Calculated properties

Ga3N2Sb (space group I-4m2) by PET-OMAD-S (machine-learned potential) -> cell volume per atom 16 Å3/atom